Calculations on the (100) surface plane of KH<sub>2</sub>MnPO<sub>5</sub> [#31] (film thickness 8.5 Å) with r2SCAN+SOC (remark: not the ground state) yield a maximum local spin moment of 4.564 Bohr magnetons and a largest magnitude of the atomic orbital moment μ<sub>L</sub> of 0.000 Bohr magnetons.